Computed values

[LAK] Bi4O4TeS (space group Cmmm) (remark: doubtful: the cell and its end members may not have kept one structure): mixing energy relative to Bi2O2Te and Bi2O2S in the I4/mmm structure = 19.86 meV per atom
[PET-MAD-S 1.6+D3(BJ) (machine-learned potential)] Ga7AlAs7Bi (space group R3m): E_f = -0.38 eV/atom
[DFT-r2SCAN] InAl2PAs2 (space group Imm2, no. 44), at 0.5 GPa: longest center-to-vertex distance in the Al coordination polyhedron = 2.459 Å, ΔV/V = -0.662 %
[mBEEF] Zn3SnTe4 (space group I-42m, no. 121) (remark: doubtful: it includes the strain energy of another functional's geometry): E_f = -0.33 eV/atom
[DFT-r2SCAN] Ca2Pt2Ga (space group C2/m): D(E) averaged from about 0.4 eV below to about 0.4 eV above E_F = 0.403 states/eV per atom, maximum zone-centre phonon frequency ω_max of the modelled cell = 235.4 cm-1
[DFT-r2SCAN] lithium hydride (space group R3m, no. 160), -3% biaxial strain in the (0001) plane: energy relative to the unstrained structure = 5.403 meV per atom, average in-plane stress (tensile positive) = -3.758 GPa
[rVV10] bismuth selenide bromide (space group P63mc, no. 186), +0.75% biaxial strain in the (0001) plane: lowest ω_opt(Γ) (< 0 if imaginary) = 20.93 cm-1
[DFT-HSE06] ReRuRhGe (space group F-43m, no. 216): D(E) averaged from about 0.2 eV below to about 0.2 eV above E_F = 1.361 states/eV per atom, average Fermi velocity = 2.337 10⁵ m/s
[DFT-r2SCAN] ZrPd2Cd (space group Fm-3m, no. 225): c44 = 61.46 GPa, Poisson's ratio from the Hill-averaged bulk and shear moduli = 0.387, polycrystalline longitudinal sound velocity = 4.463 km/s, S-wave velocity of the polycrystalline material = 1.918 km/s, Debye temperature from elastic constants = 247.8 K
[RS-DDH+SOC] CaZnSSe (space group P-4m2, no. 115): calculated E_g (direct) = 3.083 eV
[DFT-r2SCAN] CaLa2Ga (space group P4mm, no. 99): basal-plane ρλ = 20.78 10⁻¹⁶ Ω m², c-axis resistivity–mean free path product = 73.39 10⁻¹⁶ Ω m²
[DFT-PBEsol] ordered Cs0.5Rb0.5MgSb (space group P4mm, no. 99) (remark: doubtful): mean high-frequency relative permittivity = 7.950, direction-averaged lattice contribution to the thermal conductivity at 300 K = 1.982 W m-1 K-1, κ_lat ⊥ c at 300 K = 2.614 W m-1 K-1, c-axis component of the lattice thermal conductivity tensor at 300 K = 0.720 W m-1 K-1, mean κ_lat of the monoisotopic crystal at T = 300 K = 2.016 W m-1 K-1, direction-averaged n(0) = 2.820
[DFT-PBEsol] Sc3CoAl3Sn2 (space group P-62m): c33 = 170.8 GPa, c44 = 84.37 GPa, Poisson's ratio from the Hill-averaged bulk and shear moduli = 0.217, polycrystalline longitudinal sound velocity = 5.914 km/s, S-wave velocity of the polycrystalline material = 3.554 km/s, Debye temperature from elastic constants = 442.0 K
[PET-OMat-S (machine-learned potential)] Ca4SnAs (space group P4/mmm, no. 123): E_f = -0.76 eV/atom
[MS-PBEl] FeSnF6 (space group R-3): magnetization M = 0.50 μ_B/atom
[PBEsol+SOC] NaFeO6Cl (space group P312, no. 149): magnetization M = 0.22 μ_B/atom
[mBEEF] Sc2Mn3Ir (space group R-3m, no. 166) (remark: doubtful): magnetization M = 0.71 μ_B/atom
[DFT-r2SCAN] Sc4In3N7 (space group R3m, no. 160): lattice parameter a = 3.240 Å, c-axis lattice parameter = 55.00 Å, mass density = 6.199 g/cc, average nearest-neighbor distance = 2.272 Å, shortest Sc–neighbor distance in the first coordination shell = 2.247 Å, longest center-to-vertex distance in the Sc coordination polyhedron = 2.275 Å
[PET-OMat-S (machine-learned potential)] ordered CoSbTe0.25Se0.75 (space group R3, no. 146): E_f = -0.27 eV/atom
[vdW-DF-C09] YLu3S8 (space group P1): directionally averaged hole effective mass (harmonic mean) = 0.786 m0
[DFT-r2SCAN] rock-salt titanium mononitride: room-temperature resistivity = 16.6 uOhm cm; vs measured: resistivity 21.7 μΩ cm (bulk)
[WC] In2Te (space group P-3m1, no. 164): D(E) averaged from about 0.2 eV below to about 0.2 eV above E_F = 0.311 states/eV per atom
[DFT (LDA)] TiNiGe (space group P-62m, no. 189) (remark: doubtful: it includes the strain energy of another functional's geometry): E_f = -0.72 eV/atom
[DFT-r2SCAN] Mg3Rh3In (space group R-3m, no. 166): lattice parameter a = 8.805 Å, c-axis lattice parameter = 5.362 Å, mass density = 6.869 g/cc, average nearest-neighbor distance = 2.683 Å
[DFT-r2SCAN] Rb2AgRhF6 (space group Fm-3m): mean high-frequency relative permittivity = 3.147, direction-averaged n(0) = 1.774, n_e − n_o = 0.000
[DFT-r2SCAN] lutetium orthotantalate (space group I41/a, no. 88) (remark: doubtful: two programs disagree under PBEsol): electron effective mass m* = 2.05 m0
[DD-RSH-CAM] manganese(II) metasilicate (space group R-3, no. 148), on the lattice of MnGeO3: calculated bandgap energy = 6.18 eV
[MACE-MPA-0 (machine-learned potential)] Ba2ScO3Cl (space group P4/nmm): incompressibility = 63 GPa
[DFT-r2SCAN] silver aluminum diselenide (space group P3m1, no. 156), -0.75% uniaxial strain along [1-100]: energy relative to the unstrained structure = 0.321 meV per atom, uniaxial stress (tension positive) = -0.653 GPa
[DFT-r2SCAN] SrRu2S4O2 (space group C2), +2% biaxial strain in the (001) plane: lowest ω_opt(Γ) (< 0 if imaginary) = 52.66 cm-1
[DFT-r2SCAN] Rb2PbZn2S4 (space group C2/m, no. 12): mass density = 4.468 g/cc, average nearest-neighbor distance = 2.627 Å, lattice parameter a = 15.83 Å, lattice constant b = 4.047 Å, c-axis lattice parameter = 7.915 Å, β (conventional cell) = 110.9 degrees
[optB86b-vdW] In2GaAs2Sb (space group P3m1, no. 156), +1.6% uniaxial strain along [0001], other dimensions held: D(E) averaged from about 0.2 eV below to about 0.2 eV above E_F = 0.080 states/eV per atom